DFT results

When the zirconium indium tin carbide Zr4InSnC2 [No. 187] is calculated with PBEsol + SOC, the resistivity ρ at 300 K is 20 μΩ-cm.
We ran r2SCAN on K(HF)(H2PO4) [No. 14] and found that its F rms displacement from equilibrium along a, ⟨u_a²⟩^(1/2), at 298 K is 0.194 Å, its F rms displacement from equilibrium along b, ⟨u_b²⟩^(1/2), at 298 K is 0.188 Å and its F c-axis RMS displacement at 298 K is 0.192 Å.
When Y2SiCl2 [No. 164] (temperature: 300 K) is calculated with r2SCAN+rVV10, the median vg of heat-carrying phonons along the direction of lowest κ is 1.0 km/s and the median lifetime of phonons carrying heat along the worst-conducting direction is 44 ps.
When the silver gallium oxide AgGaO2 [No. 33] is calculated with r2SCAN + SOC (remark: The undoped crystal's own electrons and holes change the coefficient by 10 μV/K or more up to 10¹⁹ per cm³ at 600 K and up to 10²⁰ at 900 K, and the second set's often at heavier doping and lower temperature too. Those values, of which some even have their sign reversed, hang on the gap, and on giving electrons and holes the same relaxation time. r2SCAN usually makes a gap too narrow. HSE06 gives these bands a gap of 1.78 eV; The holes are so heavy that they may hop rather than move in bands, which the calculation assumes), the intrinsic carrier concentration at 600 K is 3.6e+17 cm^-3 and the intrinsic carrier concentration at 900 K is 5e+18 cm^-3.
We ran r2SCAN on the thallium tin oxide Tl2SnO3 [No. 62] (temperature: 300 K) and found that its median velocity of phonons carrying heat along the best-conducting direction is 1.8 km/s and its τ_median of heat carriers along the axis of largest κ is 1.7 ps.
When holes in beta-SnS [Cmcm] is calculated with HSE06 + SOC, the S at carrier concentration 1e+18 cm⁻³ and T = 300 K is 330 μV/K, the S at carrier concentration 1e+19 cm⁻³ and T = 300 K is 155 μV/K and the S at carrier concentration 1e+20 cm⁻³ and T = 300 K is 66 μV/K.
We ran HSE06 on electrons as charge carriers in Ba5Si8O21 [No. 15] and found that its S at carrier concentration 1e+18 cm⁻³ and T = 300 K is -395 μV/K, its S at carrier concentration 1e+19 cm⁻³ and T = 300 K is -205 μV/K and its S at carrier concentration 1e+20 cm⁻³ and T = 300 K is -62 μV/K.
We ran r2SCAN+rVV10 on the strontium calcium telluride SrCa5Te6 [No. 12] (temperature: 300 K) and found that its κ_lat is 6.8 W m-1 K-1, its isotopically pure κph is 7.0 W m-1 K-1, its lattice contribution to the thermal conductivity with 100 nm grains is 3.9 W m-1 K-1, its thermal diffusivity α (lattice only) is 5.6 mm²/s, its isochoric heat capacity Cv is 1.22 MJ/(m³ K) and its anharmonic phonon line width in % of frequency (heat-capacity-weighted average) is 1.3.
We ran r2SCAN+rVV10 on UP2S6 [No. 84] (temperature: 300 K) and found that its 50% thermal conductivity accumulation frequency is 30 cm⁻¹ and its 90% thermal conductivity accumulation frequency is 61 cm⁻¹.
We ran r2SCAN + SOC on holes in wolframite-type ScTaO4 [P2/c] and found that its S at carrier concentration 1e+18 cm⁻³ and T = 300 K is 743 μV/K, its S at carrier concentration 1e+19 cm⁻³ and T = 300 K is 545 μV/K, its S at carrier concentration 1e+20 cm⁻³ and T = 300 K is 349 μV/K and its S at carrier concentration 1e+21 cm⁻³ and T = 300 K is 171 μV/K.
When SrAlB3O7 [No. 67] is calculated with r2SCAN, the B rms displacement from equilibrium along a, ⟨u_a²⟩^(1/2), at 298 K is 0.061 Å, the B rms displacement from equilibrium along b, ⟨u_b²⟩^(1/2), at 298 K is 0.056 Å, the B c-axis RMS displacement at 298 K is 0.056 Å, the O rms displacement from equilibrium along a, ⟨u_a²⟩^(1/2), at 298 K is 0.066 Å, the O rms displacement from equilibrium along b, ⟨u_b²⟩^(1/2), at 298 K is 0.058 Å and the O c-axis RMS displacement at 298 K is 0.057 Å.
When YSiF7 [No. 4] is calculated with r2SCAN, the F rms displacement from equilibrium along a, ⟨u_a²⟩^(1/2), at 298 K is 0.112 Å, the F rms displacement from equilibrium along b, ⟨u_b²⟩^(1/2), at 298 K is 0.116 Å and the F c-axis RMS displacement at 298 K is 0.097 Å.
When the Nb-Ni-Ru-Sn compound Nb2NiRuSn2 [No. 122] is calculated with r2SCAN, the ωLO,max is 279 cm⁻¹.
When InGa7As8 [F-43m] (at 300 K) is calculated with r2SCAN, the 50% thermal conductivity accumulation frequency is 49 cm⁻¹ and the 90% thermal conductivity accumulation frequency is 114 cm⁻¹.
We ran r2SCAN + SOC on hole-type charge carriers in tin oxide SnO [No. 64] and found that its S at carrier concentration 1e+18 cm⁻³ and T = 900 K is 735 μV/K, its S at carrier concentration 1e+19 cm⁻³ and T = 900 K is 537 μV/K, its S at carrier concentration 1e+20 cm⁻³ and T = 900 K is 343 μV/K and its S at carrier concentration 1e+21 cm⁻³ and T = 900 K is 170 μV/K.
We ran r2SCAN on half-Heusler ZrNiGe [No. 216] and found that its 1D u_rms(Zr) at 0 K is 0.033 Å, its 1D u_rms(Ni) at 0 K is 0.039 Å and its 1D u_rms(Ge) at 0 K is 0.037 Å.
When hole-type charge carriers in AsTeSe3 [No. 11] is calculated with HSE06 + SOC, the S at carrier concentration 1e+18 cm⁻³ and T = 900 K is 5 μV/K, the S at carrier concentration 1e+19 cm⁻³ and T = 900 K is 5 μV/K, the S at carrier concentration 1e+20 cm⁻³ and T = 900 K is 4 μV/K and the S at carrier concentration 1e+21 cm⁻³ and T = 900 K is -1 μV/K.
We ran r2SCAN on LaPdGe2 [Cmcm] and found that its resistivity at room temperature with current parallel to a is 23 μΩ-cm, its 300 K resistivity in the b direction is 65 μΩ-cm and its c-axis resistivity at room temperature is 24 μΩ-cm.
When GaMo4Te4Se4 [F-43m] is calculated with r2SCAN and PBEsol+U, the static k value is 15.
We ran r2SCAN on Ga2GeO4 [No. 40] and found that its phonon free energy at 50 K is 66 meV atom⁻¹, its phonon free energy at 100 K is 64 meV atom⁻¹, its phonon free energy at 200 K is 53 meV atom⁻¹, its phonon free energy at 298 K is 35 meV atom⁻¹, its phonon free energy at 600 K is -58 meV atom⁻¹ and its phonon free energy at 1000 K is -235 meV atom⁻¹.
When GeSi7 [No. 215] is calculated with r2SCAN, the phonon-induced slope of Eg(T) at room temperature without thermal expansion is -0.22 meV/K, the fixed-lattice el-ph contribution to ΔEg(ZPR) is -57 meV and the explicit electron-phonon contribution to the Eg shift at room temperature (zero-point plus thermal) is -95 meV.
When BaVTeO6 [No. 163] is calculated with r2SCAN and HSE06, the ωLO,max is 723 cm⁻¹.
When hole-type charge carriers in Ag2Hf(PO4)2 [No. 147] is calculated with r2SCAN + SOC (remark: The holes are so heavy that they may hop rather than move in bands, which the calculation assumes), the S at carrier concentration 1e+18 cm⁻³ and T = 900 K is 868 μV/K, the S at carrier concentration 1e+19 cm⁻³ and T = 900 K is 670 μV/K, the S at carrier concentration 1e+20 cm⁻³ and T = 900 K is 471 μV/K and the S at carrier concentration 1e+21 cm⁻³ and T = 900 K is 271 μV/K.
We ran r2SCAN on the silver manganese sulfide Ag2Mn3S6 [No. 12] (temperature: 300 K) (remark: metallic, and in good metals electrons carry most of the heat; the lattice part leaves out scattering by electrons, so may be too high) and found that its κ_lat is 1.1 W m-1 K-1, its isotopically pure κph is 1.1 W m-1 K-1, its lattice contribution to the thermal conductivity with 100 nm grains is 1.0 W m-1 K-1, its thermal diffusivity α (lattice only) is 0.53 mm²/s, its isochoric heat capacity Cv is 2.04 MJ/(m³ K) and its anharmonic phonon line width in % of frequency (heat-capacity-weighted average) is 6.7.